DFT results

With RPBE//rev-vdW-DF2, we obtain for the reaction SiH2Cl2* → SiHCl2* + H* on Si-terminated CoSi2(111) precovered with 0.7 iPr-dad per nm² (1.49 nm² cell, iPr-dad: 1,4-diisopropyl-1,4-diazabutadiene) (remark: the saddle is mainly another motion than the bond's breaking; the reactant is unbound in this method, so this means little) an activation barrier from the adsorbed reactant of 0.46 eV. Calculations on the reaction HCOOH* → HCO* + OH* on Mo(110) precovered with 2.3 acac per nm² (1.75 nm² cell, acac: acetylacetonate) with rev-vdW-DF2 (remark: this method missed its lab check on clean surfaces' barriers; the layer has a lower arrangement that the search missed) yield an activation barrier from the adsorbed reactant of 0.62 eV. Calculations on the decomposition of CH3CHCH3* into CH3CCH3* and H* over the Mo/Si-terminated (110) facet of MoSi2 in its tetragonal phase with rev-vdW-DF2 (remark: this method missed its lab check) yield an activation barrier from the adsorbed reactant of 0.68 eV. Calculations on H atom transfer from adsorbed CH3CCHCCH3 to the Al-terminated Ni2Al3(10-11) surface, leaving CH3CCHCCH2* with r²SCAN+rVV10//rev-vdW-DF2 (remark: the same calculation in rev-vdW-DF2 missed its lab check) yield an activation barrier from the adsorbed reactant of 1.21 eV. Calculations on the reaction AlH2(iPr-amd)* → AlH(iPr-amd)* + H* on Al/Cu-terminated η2-CuAl(001) (axes b < c < a) (iPr-amd: N,N'-diisopropylacetamidinate) with optB88-vdW//rev-vdW-DF2 (remark: the same calculation in rev-vdW-DF2 missed its lab check) yield an activation barrier from the adsorbed reactant of 0.99 eV and an energy of the transition state relative to the gas-phase reactant of -1.23 eV. With r²SCAN+rVV10//rev-vdW-DF2, we obtain for scission of surface-bound Hf(HCl)NCl3 into surface-bound HfNCl3 and HCl on the Hf/N termination of HfN(100) (remark: the same calculation in rev-vdW-DF2 missed its lab check; freeing the products takes more than this barrier; only an estimate, as no saddle converged; a reactant or product has no intact minimum) an activation barrier from the adsorbed reactant of 0.37 eV. With RPBE//rev-vdW-DF2, we obtain for scission of surface-bound SiClN(CH3)2 into surface-bound N(CH3)2 and SiCl on the Si/Ti termination of Ti5Si3(0001) (remark: the program warned about an electronic state) an activation barrier from the adsorbed reactant of 1.22 eV. With RPBE//rev-vdW-DF2, we obtain for the reaction SiH3CH3* → CH3* + SiH3* on Si-terminated MnP-type RhSi(011) (axes b < a < c) precovered with 4.4 CH2CHCH2 per nm² (supercell area of 1.58 nm²) (remark: the barrier may be too high, as the path starts above the reactants' lowest state; the layer rearranges into a higher form than its reference, and a lower one may exist; the reactant is unbound in this method, so this means little) an activation barrier from the adsorbed reactant of 5.91 eV. Calculations on Hf(CH3NCH2)* → Hf* + CH3NCH2* on the Si-terminated HfSi(210) surface (b < c < a setting) with r²SCAN+rVV10//rev-vdW-DF2 (remark: the same calculation in rev-vdW-DF2 missed its lab check; the saddle has no imaginary mode on a rigid slab) yield an activation barrier from the adsorbed reactant of 1.51 eV. Calculations on CHCF2(a) → CCF2(a) + H(a) on the Ir(100) facet with r²SCAN+rVV10//rev-vdW-DF2 (remark: the same calculation in rev-vdW-DF2 missed its lab check; the saddle has no imaginary mode on a rigid slab) yield an activation barrier from the adsorbed reactant of 0.73 eV. Calculations on the reaction CoCp(CO)2* → Co(CO)2* + (Cp)* on Co/Si-terminated CoSi(100) precovered with 14.1 Si per nm² (supercell area of 1.56 nm²) with r²SCAN+rVV10//rev-vdW-DF2 (remark: the same calculation in rev-vdW-DF2 missed its lab check on clean surfaces' barriers; the surface itself rearranges; the barrier may be too high, as the path starts above the reactants' lowest state; DFT didn't follow the whole path; the slab's lower magnetic state isn't used) yield an activation barrier from the adsorbed reactant of 0.62 eV. With rev-vdW-DF2, we obtain for the IrCl3* → IrCl2* + Cl* elementary reaction on Si-terminated IrSi ((011) facet, axes b < a < c) with an Ir precoverage of 19.1 per nm² (supercell area of 1.57 nm²) (remark: this method missed its lab check on clean surfaces' barriers; the surface itself rearranges; an adsorbed state may be short-lived; it may split as it lands) an activation barrier from the adsorbed reactant of 0.05 eV.